Computed values

- Ga2 Mn6 Sn4 Y1 (P6/mmm, hexagonal): r2SCAN meta-GGA interband imaginary permittivity ε″ at 3 eV 12, interband imaginary permittivity ε″ at 5 eV 9.7